Simulation summary

LDA predicts that a (100) film of TaWMo (about 8 Å thick (on the ordered crystal's own axes), with Nb for the outermost Mo) has a work function φ of 3.66 eV. PBEsol predicts that Al1 La1 Ni4 in #187 has a lattice parameter a of 5.118 angstrom, a unit-cell parameter c of 3.825 angstrom, a volumetric mass density of 7.669 g/cc, an average nearest-neighbour interatomic distance of 2.499 angstrom and an average bond length from Al to its 6 closest atoms of 2.432 angstrom. PBEsol gives a (110)-oriented double perovskite Cs2AgInF6 surface in #225 (slab thickness = 9.6 Å) an average nearest-neighbour interatomic distance of 2.296 angstrom, a film thickness (nucleus to nucleus) of 8.969 angstrom and a shortest interatomic distance of 2.018 angstrom. PBE predicts that a Sb atom occupying a Ge lattice site (6-fold site) in Ge2 Ni3 Pt1 Si2 in #38 (25% Sb-doped) has a lattice parameter a of 3.363 angstrom, a length of lattice vector b of 6.681 angstrom, a unit-cell parameter c of 9.902 angstrom, a mean distance between the dopant and its 6 nearest neighbours of 2.547 angstrom and a change in average atomic volume of 4.000 %. As measured, HfO2 (phase not stated) has an electron affinity of 2.7 eV. r²SCAN+D3(BJ) gives a (001)-oriented monoclinic HfO2 surface in #14 (slab thickness = 5.2 Å) a conduction band minimum below the vacuum level of 2.64 eV. PET-OMat-S (machine-learned potential) gives a (100)-oriented MnP-type PtGe surface in #62 (slab thickness = 11.6 Å) a surface energy of 1.13 J/m^2. PBE+rVV10L predicts that a two-dimensional (2D) nanosheet of ordered SnS0.5Se0.5 in #11 (layer number N = 1) has a ΔH_f of -0.44 eV per atom. SevenNet-l3i5 (machine-learned potential) predicts that a (001)-oriented C1 Cr1 N2 Nb2 surface in #71 (slab thickness = 13.8 Å) has a surface energy of 1.88 J/m^2. LDA predicts that the (010) surface of AuCuSn2 in Pnnm (10.8 Å film) has an electronic density of states near the Fermi level (within about 0.2 eV) of 0.417 states/eV per atom. r²SCAN predicts that Ag2 Al1 In1 O16 W4 in #3 has a volumetric mass density of 7.703 g/cc, an average nearest-neighbour interatomic distance of 1.888 angstrom, a lattice parameter a of 4.989 angstrom, a length of lattice vector b of 5.780 angstrom, a unit-cell parameter c of 10.08 angstrom and a β (conventional cell) of 90.42 °. PBEsol gives Si5CGe4 in Imm2 a ΔH_f of 0.14 eV per atom. AM05 predicts that a Nb atom occupying a W lattice site in O6 Re1 W1 in #123 (on 1 of 4 sublattice sites) has an electronic density of states near the Fermi level (within about 0.4 eV) of 0.144 states/eV per atom.